DFT results

| formula | case | theory | remark | distance from Pt to Ge (the 4 nearest Ge) [Å] |
|---|---|---|---|---|
| zinc-blende Ge0.5Si0.5 | platinum-for-silicon substitution (Pt_Si), ordered structure, neutral charge state | PBEsol | rough, as its electronic state depends on the k-points | 2.40 |